First-principles data

compound, system, theory, remark, isotropic ⁶⁹Ga hyperfine coupling a [MHz], axial ⁶⁹Ga hyperfine coupling b (A∥ = a + 2b) [MHz]
alpha-gallium(III) nitride, "Mn(Ga)–P(N) complex, charge +1, spin 3/2, about Cs symmetry, nucleus: Ga with 4 N at 1.93 to 1.95 Å, 3.29 Å from the atom with the most spin, mean of 2 alike", DD-PBE0 on HSE06 geometries, the isotropic part lacks core polarization, 21.9, 1.66